Computed values

Ca2Pd3Ga4 (Fmmm)
functional: r²SCAN
Ca-site Vzz: -1.64 ×10²¹ V/m²
(Vxx − Vyy)/Vzz at the Ca site: 0.38
magnitude of CQ(Ca): 1.62 MHz
highest-frequency Ca NQR line: 0.342 MHz
Ga-site Vzz: -7.18 ×10²¹ V/m²
(Vxx − Vyy)/Vzz at the Ga site: 0.28

Pt3Cu4Zn (Immm)
functional: r²SCAN
Zn-site Vzz: -2.15 ×10²¹ V/m²
(Vxx − Vyy)/Vzz at the Zn site: 0.12
magnitude of CQ(Zn): 6.33 MHz
highest-frequency Zn NQR line: 1.89 MHz

ZrNiPt2 (P4/mmm)
functional: r²SCAN
Zr-site Vzz: -2.67 ×10²¹ V/m²
(Vxx − Vyy)/Vzz at the Zr site: 0.00
magnitude of CQ(Zr): 11.3 MHz
highest-frequency Zr NQR line: 3.40 MHz
Ni-site Vzz: -2.33 ×10²¹ V/m²
(Vxx − Vyy)/Vzz at the Ni site: 0.00

Pd5Pt4Ge4 (I4/m)
functional: r²SCAN
Ge-site Vzz: 7.36 ×10²¹ V/m²
(Vxx − Vyy)/Vzz at the Ge site: 0.19
magnitude of CQ(Ge): 34.9 MHz
highest-frequency Ge NQR line: 5.79 MHz

Pb2VO(PO4)2 (P2_1/c)
functional: r²SCAN+U
V-site Vzz: 6.66 ×10²¹ V/m²
(Vxx − Vyy)/Vzz at the V site: 0.13
magnitude of CQ(V): 8.37 MHz
highest-frequency V NQR line: 1.79 MHz

K2SrNb6Cl18 (R-3)
functional: r²SCAN
K-site Vzz: 0.83 ×10²¹ V/m²
(Vxx − Vyy)/Vzz at the K site: 0.00
magnitude of CQ(K): 1.22 MHz
highest-frequency K NQR line: 0.608 MHz
Sr-site Vzz: 0.092 ×10²¹ V/m²
(Vxx − Vyy)/Vzz at the Sr site: 0.00

Ba2CuAs3 (Fmmm)
functional: r²SCAN+rVV10
Cu-site Vzz: -4.22 ×10²¹ V/m²
(Vxx − Vyy)/Vzz at the Cu site: 0.48
magnitude of CQ(Cu): 22.4 MHz
highest-frequency Cu NQR line: 11.7 MHz

In3Sn2Bi (P2_1/m)
functional: r²SCAN
Bi-site Vzz: -37.0 ×10²¹ V/m²
(Vxx − Vyy)/Vzz at the Bi site: 0.17
magnitude of CQ(Bi): 378 MHz
highest-frequency Bi NQR line: 62.9 MHz